First-principles data

1. P-4m2 InGaP2(001) [zincblende (100)] on I-42m Cu2CdSnS4(001): r²SCAN+rVV10 with HSE06 band edges valence offset (film less substrate) 0.962 eV, conduction offset (film less substrate) 1.67 eV
2. ZnS0.4375Te0.5625/AlAs0.625Sb0.375 on AlAs0.625Sb0.375(110): HSE06 + spin-orbit coupling hole barrier from the first layer into the second -0.432 eV, calculated first layer's gap 1.86 eV, calculated second layer's gap 1.57 eV
3. In0.3125Al0.6875As0.3125P0.6875/AlP0.1875As0.8125 interface on a (001) In0.125Ga0.875As substrate: HSE06 + spin-orbit coupling electron barrier from the first layer into the second -0.0193 eV, hole barrier from the first layer into the second -0.0683 eV, calculated first layer's gap 1.96 eV, calculated second layer's gap 1.88 eV
4. Li(111) grown on WN(0001): r²SCAN+rVV10 work of separation 4.74 J/m², shortest distance across 1.96 Å, contact potential -4.23 eV
5. ZnWO4(110) grown on LiCoO2(0001): r²SCAN+rVV10 work of separation 0.998 J/m², shortest distance across 1.93 Å, interface dipole 3.14 eV
6. LaOBr on GaSe: r²SCAN+rVV10 binding energy 10.7 meV/Å², spacing 3.56 Å, interface dipole -0.0538 eV
7. Te2O5(001) with a cubic CdS(110) overlayer: r²SCAN+rVV10 with HSE06 band edges valence offset (film less substrate) 1.83 eV, conduction offset (film less substrate) 0.603 eV
8. ZnTe0.375Se0.625/InP interface on a (110) InP substrate: HSE06 + spin-orbit coupling (remark: this method failed a lab check: barrier for electrons) electron barrier from the first layer into the second -0.399 eV
9. Pmc21 AlInN2(010) [wurtzite (10-10)] on P4/nmm BiOF(001): r²SCAN+rVV10 work of separation 0.827 J/m², shortest distance across 2.29 Å, interface dipole 0.798 eV
10. V3Ba gate electrode on HfO2: r²SCAN with HSE06 band edges (remark: a learned potential made the glass; doubtful) hole barrier 4.50 eV
11. NbSe2(0001) grown on TiPtGe(110): r²SCAN+rVV10 shortest distance across 2.48 Å, interface dipole 1.64 eV
12. ThSiO4 (P21/c), (001) surface: r²SCAN surface energy 0.9 J/m²